compound, case, method, remark, net Bader charge of the germanium atom in the ground state [e], "Bader charge on core-ionised Ge, counting the hole's positive charge [e]"
clean Ge(100)-p(2×2) with buckled dimers, "surface Ge atom (bonded to 3 Ge, and to C of the adsorbate; 0.4 Å below the adsorbate-free surface's top heavy atom) beside reacted Pt(MeCp)Me3 (split into C8H13Pt (on Ge) and CH3 (on Ge)), coverage 0.78 per nm²", r²SCAN on r²SCAN+rVV10 geometries, other products may be lower, 0.35, 0.05